Computed values

a rearranged form of bare β-Si3N4(0001), after adsorbing 2.7 H per nm², 1.50 nm² cell by r²SCAN+rVV10 (remark: from a provisional projection) → average H–Si ICOHP of added H bonded to 1 Si -6.55 eV, ICOBI bond index of the H–Si bonds, averaged over added H with Si coordination number 1 0.89